| compound | space group | system | functional | remark | result |
|---|---|---|---|---|---|
| hafnium silicate | I4₁/amd, No. 141 | Hf vacancy next to P replacing Si, charge 0, spin 1/2, about C1 symmetry, nucleus: Si with 4 O at 1.61 to 1.70 Å, 1.7 Å from the atom with the most spin | DD-PBE0 on HSE06 geometries | this charge is never the stable one | net spin on the atom (in its Voronoi cell) -0.004 electrons |
| gallium phosphide | - | Zn replacing Ga next to O replacing P, charge -1, spin 1/2, about Cs symmetry, nucleus: Ga with 4 P at 2.36 to 2.37 Å, 3.94 Å from the atom with the most spin | hybrid DFT (HSE06) | this charge is never the stable one | net spin on the atom (in its Voronoi cell) 0.023 electrons; net s spin on the atom (in its PAW sphere) 0.007 electrons; net p spin on the atom (in its PAW sphere) 0.009 electrons; net d spin on the atom (in its PAW sphere) 0.004 electrons |
| 4H-silicon carbide | - | Mg replacing Si next to Cl replacing C, 4H polytype, charge 0, spin 1/2, on the hexagonal site of C and the quasi-cubic site of Si, about C1 symmetry, nucleus: Si with 4 C at 1.88 to 1.89 Å and 1 Si at 2.61 Å, 2.61 Å from the atom with the most spin | r2SCAN on HSE06 geometries | - | net spin on the atom (in its Voronoi cell) 0.054 electrons |
| ordered Hf₀.₅Zr₀.₅O₂ | Pc, No. 7 | Y replacing Zr next to N replacing O, polar orthorhombic phase, Hf and Zr in alternate (001) planes, charge +1, spin 1/2, on the O site with 2 Hf and 1 Zr at a mean 2.11 Å, about C1 symmetry, nucleus: Y with 7 O at 2.15 to 3.02 Å and 1 N at 2.62 Å, part of the defect, 2.62 Å from the atom with the most spin | PBEsol on HSE06 geometries | - | net spin on the atom (in its Voronoi cell) 0.024 electrons |